Simulation summary

DD-r2SCAN gives Al incorporated on the Si sublattice neighboring Al incorporated on the Si sublattice in 4H-SiC (space group P6₃mc, No. 186) (in its lowest form at each charge) (remark: not checked against measurements) a lowest of the three principal elastic dipole components, charge -1, Fermi level pinned to the VBM (positive = lattice dilation) of 2.1 eV, a middle of the three eigenvalues of the elastic dipole P, charge state q = -1, Fermi level pinned at the VBM, P > 0 for expansion of 13.3 eV and a P_max(q = -1, EF = E_VBM), largest eigenvalue of the elastic dipole tensor (positive = expansion) of 16.9 eV.
DD-r2SCAN predicts that Ge incorporated on the Ga sublattice neighboring Zn incorporated on the Ga sublattice in wurtzite GaN (space group P6₃mc, No. 186) (in its lowest form at each charge) (remark: not checked against measurements) has a P_min (q = 0), lowest principal value of the elastic dipole tensor Pij (P > 0 for expansion) of 0.2 eV, a middle principal value of the elastic dipole tensor Pij at q = 0 (positive = expands the crystal) of 0.4 eV and a largest principal value of the elastic dipole tensor in charge state 0 (positive for lattice expansion) of 0.9 eV.
DD-r2SCAN gives Y incorporated on the Hf sublattice neighboring interstitial Cu in monoclinic HfO₂ (in its lowest form at each charge) (remark: the supercell may bias an open shell's anisotropy; not checked against measurements) a lowest of the three principal elastic dipole components, charge +1, Fermi level pinned to the VBM (positive = lattice dilation) of 10.0 eV, a middle of the three eigenvalues of the elastic dipole P, charge state q = +1, Fermi level pinned at the VBM, P > 0 for expansion of 16.5 eV and a P_max(q = +1, EF = E_VBM), largest eigenvalue of the elastic dipole tensor (positive = expansion) of 24.5 eV.
DFT-r2SCAN predicts that interstitial Pt in alpha-Al₂O₃ (in the lowest form on its migration path) (remark: depends on the cell's size; a rival form or path lies close; not checked against measurements) has a P_min (q = 0), lowest principal value of the elastic dipole tensor Pij (P > 0 for expansion) of 34.0 eV, a middle principal value of the elastic dipole tensor Pij at q = 0 (positive = expands the crystal) of 37.0 eV and a largest principal value of the elastic dipole tensor in charge state 0 (positive for lattice expansion) of 49.2 eV.